BeGa2S4 [I-4]; G0W0 with the Wannier-Mott model (from r2SCAN); G0W0-BSE energy of the first direct exciton: 4.35 eV
Li4SrP2 [R-3m]; G0W0 with the Wannier-Mott model (from r2SCAN); G0W0-BSE energy of the first direct exciton: 2.86 eV
K2CaP4O12 [I-4]; G0W0 with the Bethe-Salpeter equation (from r2SCAN); G0W0-BSE energy of the first direct exciton: 8.46 eV; calculated electron–hole binding energy counted in the optical gap E_opt: 1.19 eV
Cs2Li2SiO4 [P-1]; G0W0 with the Bethe-Salpeter equation (from r2SCAN); G0W0-BSE energy of the first direct exciton: 6.14 eV; calculated electron–hole binding energy counted in the optical gap E_opt: 0.82 eV
BaGeN2 [Cmce]; G0W0 with the Wannier-Mott model (from r2SCAN); G0W0-BSE energy of the first direct exciton: 3.57 eV
CaGe(PO4)2 [C2/c]; G0W0 with the Bethe-Salpeter equation (from r2SCAN); G0W0-BSE energy of the first direct exciton: 7.04 eV; calculated electron–hole binding energy counted in the optical gap E_opt: 1.13 eV
K2LiAlH6 [R-3m]; G0W0 with the Bethe-Salpeter equation (from r2SCAN); G0W0-BSE energy of the first direct exciton: 5.08 eV; calculated electron–hole binding energy counted in the optical gap E_opt: 0.58 eV
NaLi2TaTe4 [P-42m]; G0W0 with the Bethe-Salpeter equation (from r2SCAN); G0W0-BSE energy of the first direct exciton: 2.46 eV; binding energy of the lowest-lying singlet exciton with one-shot GW energies: 1.16 eV
YH2Br [P2_1/m]; G0W0 with the Bethe-Salpeter equation (from r2SCAN); G0W0-BSE energy of the first direct exciton: 4.15 eV; calculated electron–hole binding energy counted in the optical gap E_opt: 0.36 eV
AlSeCl [Pnma]; G0W0 with the Bethe-Salpeter equation (from r2SCAN); G0W0-BSE energy of the first direct exciton: 5.33 eV; calculated electron–hole binding energy counted in the optical gap E_opt: 0.54 eV
LiZn2AlS4 [Pmn2_1]; G0W0 with the Wannier-Mott model (from r2SCAN); G0W0-BSE energy of the first direct exciton: 4.64 eV
CsLi2BS3 [Pnma]; G0W0 with the Bethe-Salpeter equation (from r2SCAN); G0W0-BSE energy of the first direct exciton: 3.97 eV; calculated electron–hole binding energy counted in the optical gap E_opt: 1.48 eV
SrZn2N2 [P-3m1]; G0W0 with the Wannier-Mott model (from r2SCAN); G0W0-BSE energy of the first direct exciton: 1.62 eV
calcium orthotellurate [P2_1/c]; G0W0 with the Bethe-Salpeter equation (from r2SCAN); G0W0-BSE energy of the first direct exciton: 5.33 eV; calculated electron–hole binding energy counted in the optical gap E_opt: 1.28 eV
dolomite-type MgCd(CO3)2 [R-3]; G0W0 with the Bethe-Salpeter equation (from r2SCAN); G0W0-BSE energy of the first direct exciton: 6.07 eV; calculated electron–hole binding energy counted in the optical gap E_opt: 1.64 eV
Ca2WPN5 [Cc]; G0W0 with the Bethe-Salpeter equation (from r2SCAN); G0W0-BSE energy of the first direct exciton: 3.34 eV; calculated electron–hole binding energy counted in the optical gap E_opt: 0.64 eV